rhombohedral Mn<sub>2</sub>STe [R3m] by PBEsol -> net spin moment 2.43 μ_B/atom